Simulation summary

FeLa$_2$LiO$_6$ (R$\bar{3}$, rhombohedral), Be atom occupying a Fe lattice site, 1 in every 4 substituted | r2SCAN+rVV10 (remark: not the ground state; doubtful: the cell isn't fully relaxed) | net magnetic moment of the simulation cell (spin only) 12 μ_B | max. atomic spin moment m$_s$ 2.446 μ_B
ZrGe$_4$SiN$_8$ (R3m, rhombohedral), neutral N vacancy (next to 3 Ge and 1 Si), 28-atom host supercell | DFT (LDA) (remark: doubtful) | net magnetic moment of the simulation cell (spin only) 0.356 μ_B | max. atomic spin moment m$_s$ 0.031 μ_B
Mg2Cd2SeTe3 (R3m), Bi substituting for Te (site 1 of 3), 1 in 12 | r2SCAN+rVV10 (remark: doubtful: the moment doesn't fit the electron count, so bands are partly filled on this k-mesh) | net magnetic moment of the simulation cell (spin only) 0.778 μ_B | max. atomic spin moment m$_s$ 0.231 μ_B
CsBiNb2O7 (Pmc21), F substituting for O (site 4 of 4), 1 in 28 | DFT-r2SCAN (remark: doubtful: the moment doesn't fit the electron count, so bands are partly filled on this k-mesh) | net magnetic moment of the simulation cell (spin only) 0.556 μ_B | max. atomic spin moment m$_s$ 0.058 μ_B
InGaZnO4 (R3m), Se substituting for Ga, 1 in 4 | DFT-r2SCAN | net magnetic moment of the simulation cell (spin only) 1 μ_B | max. atomic spin moment m$_s$ 0.422 μ_B
Y$_2$CaSe$_4$ (Imma, orthorhombic), Bi atom occupying a Se lattice site (4-fold site), 1 in every 32 substituted | optPBE-vdW | net magnetic moment of the simulation cell (spin only) 1.001 μ_B | max. atomic spin moment m$_s$ 0.307 μ_B
beta-PbO (Pbcm), Ir substituting for Pb, 1 in 16 | DD-RSH-CAM | net magnetic moment of the simulation cell (spin only) 1 μ_B | max. atomic spin moment m$_s$ 0.792 μ_B
CdSnZn2Te4 (I-4), In substituting for Cd, 1 in 4 | r2SCAN+rVV10 (remark: doubtful: the moment doesn't fit the electron count, so bands are partly filled on this k-mesh) | net magnetic moment of the simulation cell (spin only) 0.500 μ_B | max. atomic spin moment m$_s$ 0.126 μ_B
Ti$_3$Ba$_4$O$_{10}$ (Fmm2, orthorhombic), H atom occupying an O lattice site (site 2 of 4), 1 in every 20 substituted | DFT-PBEsol (remark: doubtful) | net magnetic moment of the simulation cell (spin only) 0.269 μ_B | max. atomic spin moment m$_s$ 0.049 μ_B
sodium hexafluorogallate (Na$_3$GaF$_6$) (R$\bar{3}$, rhombohedral), Pb atom occupying a Ga lattice site, 1 in every 4 substituted | DFT-r2SCAN | net magnetic moment of the simulation cell (spin only) 1 μ_B | max. atomic spin moment m$_s$ 0.240 μ_B
L12 Ni$_3$Mn (Pm$\bar{3}$m, cubic), vanadium atom occupying a Mn lattice site, 1 in every 8 substituted | optPBE-vdW (remark: doubtful) | net magnetic moment of the simulation cell (spin only) 32.49 μ_B
ZrSn$_2$F$_8$ (C2/m, monoclinic), Bi atom occupying a Sn lattice site, 1 in every 6 substituted | rVV10 | net magnetic moment of the simulation cell (spin only) 1 μ_B
Fe$_2$Cd$_{25}$S$_{27}$ (Imm2, orthorhombic), pair in the close arrangement | r2SCAN+rVV10 (remark: doubtful: the moment doesn't fit the electron count, so bands are partly filled on this k-mesh) | net magnetic moment of the simulation cell (spin only) 8.701 μ_B | max. atomic spin moment m$_s$ 3.691 μ_B
ZrCl$_2$I$_2$ (P2/c, monoclinic), neutral Cl vacancy, 30-atom host supercell | r2SCAN+D3(BJ) | net magnetic moment of the simulation cell (spin only) 1 μ_B | max. atomic spin moment m$_s$ 0.455 μ_B
Nb3Rh (Pm-3n), Mn substituting for Nb, 1 in 24 | DFT-r2SCAN (remark: doubtful) | net magnetic moment of the simulation cell (spin only) 2.755 μ_B
beta-cristobalite silica (I$\bar{4}$2d, tetragonal), Re atom occupying a Si lattice site, 1 in every 16 substituted | optB86b-vdW | net magnetic moment of the simulation cell (spin only) 1 μ_B | max. atomic spin moment m$_s$ 0.779 μ_B
Rb5AuO2Po (P4/mmm), neutral Rb vacancy (10-fold site), 36-atom cell | AK13 | net magnetic moment of the simulation cell (spin only) 1 μ_B | max. atomic spin moment m$_s$ 0.104 μ_B
zinc blende boron phosphide, Cd atom occupying a B lattice site, 1 in every 27 substituted | optB88-vdW (remark: doubtful) | net magnetic moment of the simulation cell (spin only) 0.399 μ_B | max. atomic spin moment m$_s$ 0.036 μ_B
lithium oxide (Li$_2$O) (Fm$\bar{3}$m, cubic), Hg atom occupying a Li lattice site, 1 in every 32 substituted | vdW-DF2 | net magnetic moment of the simulation cell (spin only) 0.998 μ_B | max. atomic spin moment m$_s$ 0.213 μ_B
ordered Mg$_{0.4}$Cd$_{0.4}$Zn$_{0.2}$Te (Cm, monoclinic), Sb atom occupying a Te lattice site (site 1 of 5), 1 in every 15 substituted | r2SCAN+D3(BJ)-ATM (remark: doubtful: the moment doesn't fit the electron count, so bands are partly filled on this k-mesh) | net magnetic moment of the simulation cell (spin only) 0.556 μ_B | max. atomic spin moment m$_s$ 0.158 μ_B
rhombohedral tetracesium lead hexabromide, Au atom occupying a Pb lattice site, 1 in every 4 substituted | PBEsol+D3 | net magnetic moment of the simulation cell (spin only) 1 μ_B | max. atomic spin moment m$_s$ 0.339 μ_B
PH$_4$I (P4/nmm, tetragonal), Mo atom occupying a P lattice site, 1 in every 8 substituted | revTPSS | net magnetic moment of the simulation cell (spin only) 1 μ_B | max. atomic spin moment m$_s$ 0.917 μ_B
NbOCl$_2$Br (C2, monoclinic), S atom occupying a Br lattice site, 1 in every 6 substituted | rVV10 | net magnetic moment of the simulation cell (spin only) 1 μ_B | max. atomic spin moment m$_s$ 0.600 μ_B
β-aluminum titanate, Ru atom occupying an Al lattice site, 1 in every 12 substituted | r2SCAN+rVV10 | net magnetic moment of the simulation cell (spin only) 1 μ_B | max. atomic spin moment m$_s$ 0.665 μ_B